Simulation summary

La3MgPt [C2/m, no. 12] / r²SCAN / Bader volume averaged over La sites 29.4 Å3 / Bader volume averaged over Mg sites 32.7 Å3 / Bader volume averaged over Pt sites 31.9 Å3
RhGa5 [Cmcm, no. 63] / r²SCAN / Bader volume averaged over Rh sites 18.9 Å3 / Bader volume averaged over Ga sites 16.8 Å3
GaZrF5 [P21/c] / r²SCAN / Bader volume averaged over Ga sites 22.6 Å3 / Bader volume averaged over Zr sites 9.3 Å3 / Bader volume averaged over F sites 13.6 Å3
BaIr2Al5 [Immm] / r²SCAN / Bader volume averaged over Ba sites 28.0 Å3 / Bader volume averaged over Ir sites 43.3 Å3 / Bader volume averaged over Al sites 10.6 Å3
LaNiC2 [Amm2, no. 38] / r²SCAN / Bader volume averaged over La sites 20.1 Å3 / Bader volume averaged over Ni sites 13.2 Å3 / Bader volume averaged over C sites 11.2 Å3
Sr2Mg12Sn7 [P-3, no. 147] / r²SCAN / Bader volume averaged over Sr sites 22.2 Å3 / Bader volume averaged over Mg sites 8.3 Å3 / Bader volume averaged over Sn sites 56.8 Å3
Ti4NbNi4P4 [I4/m] / r²SCAN / Bader volume averaged over Ti sites 9.9 Å3 / Bader volume averaged over Nb sites 16.4 Å3 / Bader volume averaged over Ni sites 11.2 Å3 / Bader volume averaged over P sites 16.6 Å3
Nb2ZnIn [P4/mmm, no. 123] / r²SCAN / Bader volume averaged over Nb sites 17.2 Å3 / Bader volume averaged over Zn sites 16.2 Å3 / Bader volume averaged over In sites 20.2 Å3
LiBa2OsO6 [Fm-3m, no. 225] / r²SCAN / Bader volume averaged over Li sites 3.1 Å3 / Bader volume averaged over Ba sites 21.4 Å3 / Bader volume averaged over Os sites 9.1 Å3 / Bader volume averaged over O sites 13.0 Å3
CuMnIn2Se4 [I-42m, no. 121] / r²SCAN+rVV10 / Bader volume averaged over Cu sites 15.9 Å3 / Bader volume averaged over Mn sites 15.8 Å3 / Bader volume averaged over In sites 23.3 Å3 / Bader volume averaged over Se sites 32.7 Å3
Li4ZnH6 [Cc, no. 9] / r²SCAN / Bader volume averaged over Li sites 3.8 Å3 / Bader volume averaged over Zn sites 15.9 Å3 / Bader volume averaged over H sites 13.3 Å3
BaMg2IrGa [P4/mmm, no. 123] / r²SCAN / Bader volume averaged over Ba sites 30.8 Å3 / Bader volume averaged over Mg sites 10.0 Å3 / Bader volume averaged over Ir sites 50.4 Å3 / Bader volume averaged over Ga sites 24.6 Å3
LaPd2Au2Zn [Cmmm] / r²SCAN / Bader volume averaged over La sites 21.6 Å3 / Bader volume averaged over Pd sites 19.7 Å3 / Bader volume averaged over Au sites 20.4 Å3 / Bader volume averaged over Zn sites 13.2 Å3
MgCoP2O7 [C2, no. 5] / r²SCAN+U / Bader volume averaged over Mg sites 4.8 Å3 / Bader volume averaged over Co sites 10.1 Å3 / Bader volume averaged over P sites 2.6 Å3 / Bader volume averaged over O sites 14.0 Å3
Ca3Cu2Ge2P4 [P-3m1, no. 164] / r²SCAN+rVV10 / Bader volume averaged over Ca sites 13.2 Å3 / Bader volume averaged over Cu sites 15.4 Å3 / Bader volume averaged over Ge sites 23.9 Å3 / Bader volume averaged over P sites 26.3 Å3
Zr6VRu5 [Immm] / r²SCAN / Bader volume averaged over Zr sites 13.6 Å3 / Bader volume averaged over V sites 15.4 Å3 / Bader volume averaged over Ru sites 22.8 Å3
V6WRu [Amm2, no. 38] / r²SCAN / Bader volume averaged over V sites 11.4 Å3 / Bader volume averaged over W sites 19.8 Å3 / Bader volume averaged over Ru sites 19.8 Å3
Pd6BP [R-3, no. 148] / r²SCAN / Bader volume averaged over Pd sites 16.2 Å3 / Bader volume averaged over B sites 6.1 Å3 / Bader volume averaged over P sites 11.8 Å3
InCrAsO6 [P42nm] / r²SCAN+U / Bader volume averaged over In sites 10.8 Å3 / Bader volume averaged over Cr sites 7.1 Å3 / Bader volume averaged over As sites 6.0 Å3 / Bader volume averaged over O sites 11.6 Å3
RbPbPS4 [P212121, no. 19] / r²SCAN+rVV10 / Bader volume averaged over Rb sites 28.7 Å3 / Bader volume averaged over Pb sites 23.6 Å3 / Bader volume averaged over P sites 9.8 Å3 / Bader volume averaged over S sites 30.8 Å3
Fe2Pd8Bi [C2/m, no. 12] / r²SCAN / Bader volume averaged over Fe sites 10.7 Å3 / Bader volume averaged over Pd sites 16.2 Å3 / Bader volume averaged over Bi sites 18.8 Å3
Ca2GaSi2 [C2/m, no. 12] / r²SCAN / Bader volume averaged over Ca sites 14.7 Å3 / Bader volume averaged over Ga sites 24.5 Å3 / Bader volume averaged over Si sites 29.0 Å3
RaZnCm2S5 [I4/mcm] / r²SCAN / Bader volume averaged over Ra sites 28.8 Å3 / Bader volume averaged over Zn sites 12.5 Å3 / ⟨V_Bader⟩(Cm) 19.0 Å3 / Bader volume averaged over S sites 26.4 Å3
RhNpO4 [I41md, no. 109] / r²SCAN+U / Bader volume averaged over Rh sites 12.2 Å3 / Bader volume averaged over Np sites 14.9 Å3 / Bader volume averaged over O sites 12.4 Å3
RbLiTlSe2 [C2/m] / r²SCAN+rVV10 / Bader volume averaged over Rb sites 30.6 Å3 / Bader volume averaged over Li sites 4.2 Å3 / Bader volume averaged over Tl sites 30.6 Å3 / Bader volume averaged over Se sites 43.0 Å3
Ni6Rh2Pt [C2/m, no. 12] / r²SCAN / Bader volume averaged over Ni sites 10.5 Å3 / Bader volume averaged over Rh sites 14.3 Å3 / Bader volume averaged over Pt sites 16.3 Å3
Er5Sb3 [P63/mcm, no. 193] / r²SCAN+rVV10 / Bader volume averaged over Er sites 20.0 Å3 / Bader volume averaged over Sb sites 36.1 Å3
Hf4CuC2 [Cmcm] / r²SCAN / Bader volume averaged over Hf sites 14.2 Å3 / Bader volume averaged over Cu sites 21.7 Å3 / Bader volume averaged over C sites 14.5 Å3
PbSnV2O8 [C2/m, no. 12] / r²SCAN / Bader volume averaged over Pb sites 22.2 Å3 / Bader volume averaged over Sn sites 9.8 Å3 / Bader volume averaged over V sites 7.7 Å3 / Bader volume averaged over O sites 16.5 Å3
Ag2As2O7 [C2/m, no. 12] / r²SCAN / Bader volume averaged over Ag sites 16.7 Å3 / Bader volume averaged over As sites 7.8 Å3 / Bader volume averaged over O sites 15.0 Å3
Nd4MgIr [F-43m] / r²SCAN / Bader volume averaged over Nd sites 28.4 Å3 / Bader volume averaged over Mg sites 29.8 Å3 / Bader volume averaged over Ir sites 33.4 Å3
PtCu2AuZn4 [Pmm2, no. 25] / r²SCAN / Bader volume averaged over Pt sites 19.8 Å3 / Bader volume averaged over Cu sites 12.1 Å3 / Bader volume averaged over Au sites 19.8 Å3 / Bader volume averaged over Zn sites 11.6 Å3